compound & space group & case & functional & remark & result \\
\hline
triclinic PbLa₆O₄(PO₄)₄(2̄11) & P1̄, triclinic & against: InP & HSE06, as a correction to r²SCAN & about 1.1 eV less on a face of like energy & HSE06-calculated ionization energy (IE) 7.21 eV; electron affinity (EA) from the HSE06 hybrid functional 1.43 eV \\
Ca3SiO5 & P4/nmm & - & r²SCAN & - & net magnetic moment μ 0.0 Bohr magnetons per atom \\
tetragonal CaMnO₄ & I4₁/amd, tetragonal & - & r²SCAN+U & - & net magnetic moment μ 0.2 Bohr magnetons per atom \\
monoclinic PtTi₅O₁₂ & P2/c, monoclinic & - & r²SCAN+U & - & B_0 234 GPa \\
YSc4SbAs4 & I4/m & - & GGA-PBEsol & - & elastic shear modulus 50 GPa; modulus of elasticity in tension 125 GPa \\
MgAl28O42 & R3 & - & HSE & - & computed energy gap 3.1 eV \\
HfMo2 & Fd-3m & (111) surface & r²SCAN & - & surface energy σ 3.0 J m⁻² \\
Sr4Bi2Se & I-42d & - & r²SCAN+rVV10 & - & net magnetic moment μ 0.0 Bohr magnetons per atom \\
orthorhombic MoSiO₅ & Pnma, orthorhombic & - & r²SCAN+U+rVV10 & - & theoretical density 3.79 g cm⁻³; decomposition energy (negative if stable) 66 meV/atom \\
rhombohedral Cu₃Au₄Al₇O₁₄ & R3̄m, rhombohedral & - & r²SCAN & - & heat of formation -2.2 eV per atom \\
orthorhombic HfSnS₃ & Pnma, orthorhombic & - & r²SCAN+rVV10 & - & B_0 33 GPa \\
trigonal ordered Na₀.₅Li₀.₅CdAlF₆ & P312, trigonal & - & r²SCAN+rVV10 & - & B_0 85 GPa \\